Task: estimate the PBEsol result for hexagonal Cr<sub>4</sub>ZnGeC<sub>2</sub> (P-6m2, No. 187).
Answer: lattice constant a 2.854 Å, lattice constant c 12.21 Å, density 7.132 g/cm³ and mean distance to the nearest neighbour 2.107 Å

Task: estimate the r2SCAN result for trigonal NbMoN<sub>2</sub> (niobium molybdenum nitride) (P-3m1, No. 164) (-4.5% uniaxial strain along [0001]).
Answer: lattice constant a 2.928 Å, lattice constant c 5.494 Å, density 8.828 g/cm³, mean distance to the nearest neighbour 2.172 Å, shortest distance from Nb to its first shell of neighbours 2.190 Å and longest distance from Nb to its first shell of neighbours 2.190 Å

Task: estimate the PBE result for rhombohedral Li<sub>3</sub>Fe<sub>3</sub>NbO<sub>8</sub> (lithium iron niobium oxide) (R-3m, No. 166) (+0.75% uniaxial strain along [0001]).
Answer: lattice constant a 6.025 Å, lattice constant c 15.02 Å, density 4.317 g/cm³, mean distance to the nearest neighbour 2.059 Å, shortest distance from Nb to its first shell of neighbours 1.995 Å and longest distance from Nb to its first shell of neighbours 1.995 Å

Task: estimate the PBEsol result for tetragonal Pb<sub>2</sub>SnTiO<sub>6</sub> (lead tin titanium oxide) (P4/mmm, No. 123).
Answer: lattice constant a 4.008 Å, lattice constant c 7.961 Å, density 8.788 g/cm³, mean distance to the nearest neighbour 2.130 Å and shortest distance from Pb to another atom 2.768 Å

Task: estimate the r2SCAN result for orthorhombic ZrHf<sub>7</sub>Si<sub>8</sub> (zirconium hafnium silicide) (Pmmm, No. 47) (at 8 GPa).
Answer: lattice constant a 3.814 Å, lattice constant b 7.575 Å, lattice constant c 9.105 Å, density 9.880 g/cm³, mean distance to the nearest neighbour 2.685 Å and shortest distance from Zr to its first shell of neighbours 2.697 Å

Q: What does PBEsol give for tetragonal ScTiCu<sub>2</sub> intermetallic (P4/mmm, No. 123) (-2.4% biaxial strain in the (001) plane)?
A: The lattice constant a is 3.044 Å, the lattice constant c is 6.467 Å, the density is 6.096 g/cm³, the mean distance to the nearest neighbour is 2.645 Å, the shortest distance from Cu to its first shell of neighbours is 2.595 Å and the longest distance from Cu to its first shell of neighbours is 3.044 Å.

Task: estimate the PBE result for cubic W<sub>3</sub>Mn<sub>3</sub>B (tungsten manganese boride) (Fd-3m, No. 227).
Answer: lattice constant a 11.21 Å

As measured, unstrained Si (diamond, Fd-3m) has a density of 2328 kg/m³ (298 K). As measured, unstrained Si (δ-Si, α-La type, P63/mmc) has a = 3.8, c = 6.28 Å (decompressed from β-Si).
Task: estimate the PBEsol result for hexagonal diamond silicon (P6<sub>3</sub>/mmc, No. 194) (+3% biaxial strain in the (0001) plane).
Answer: lattice constant a 3.939 Å, lattice constant c 6.262 Å, density 2.217 g/cm³, mean distance to the nearest neighbour 2.373 Å, shortest distance from Si to its first shell of neighbours 2.373 Å and longest distance from Si to its first shell of neighbours 2.397 Å